Computed values

| formula | symmetry | case | theory | remark | result |
|---|---|---|---|---|---|
| YIn3N4 | Pm-3m | neutral In-on-Y antisite, 32-atom cell | GGA-PBEsol | - | density of states within about 0.4 eV of the Fermi energy 0.220 states/eV per atom |
| Au3Zn | P-6m2 | - | SevenNet-0 (machine-learned potential) | - | lowest optical phonon frequency at Γ (imaginary shown as negative) 34.71 1/cm |
| Cd5S3Se2 | Imm2 | (100) surface, 8.4 Å film | GGA-PBEsol | - | ionization potential 5.9 eV |
| dilithium cuprate | C2/m | sulfur-on-oxygen substitution (S_O), 1 in every 12 substituted | r2SCAN+D4 | doubtful: it includes the strain energy of another functional's geometry | substitution energy E_sub 2.7 eV |
| AlAs4Ga2In | C2/m | neutral copper interstitial defect (Cu_i), 32-site supercell, all Δμ = 0 relative to the elemental phases | GGA-PBEsol | - | defect formation enthalpy ΔHf -0.1 eV |
| Ta2Nb2CN | P3m1 | (11-20) surface, 9.3 Å film | r²SCAN | - | density of states within about 0.2 eV of the Fermi energy 0.606 states/eV per atom |
| InLa2ScSe6 | Pm | - | GGA-PBEsol | - | me* 0.31 m_0 |
| As5Sb3Sc10Se2 | Pm | - | r²SCAN | - | density of states within about 0.4 eV of the Fermi energy 0.280 states/eV per atom; mixing enthalpy with respect to I4/m Sc5Sb4Se and I4/m Sc5As4Se 27.28 meV atom⁻¹ |